Calculated properties

At the ωB97X-D3(BJ) level, gaseous H2CS⁻ (doublet, anion of: thioformaldehyde) shows a zero-point vibrational energy of 0.610 eV.

At the ωB97X-D3(BJ) level, gaseous Re(OMe)⁻ (sextet, anion of: methoxorhenium) shows a zero-point vibrational energy of 1.076 eV, a harmonic wavenumber of the lowest-frequency vibration of 32 cm-1 and a highest ν_harm of 2958 cm-1.